Compound, Symmetry, System, Functional, Theoretical max. energy gap near E_F [eV], Theoretical E_LUMO − E_HOMO [eV]
Mg2LaZnP3, P63/mmc, "arsenic substitutional on phosphorus (AsP) (3-fold site), 1 of 18 replaced", HSE06, 1.129, 1.129